Simulation summary

When a two-dimensional (2D) nanosheet of SbVSe4 (ΔL/L_0 = +1.6% along the in-plane direction orthogonal to a shortest lattice vector, other dimensions clamped) is calculated with GGA-PBE, the magnetic moment is 0.12 Bohr magnetons per atom. We ran MACE-MPA-0+D3(BJ) (machine-learned potential) on ordered LaCl1.5I1.5 [Amm2] and found that its mean atomic volume is 31.8 Å^3/atom.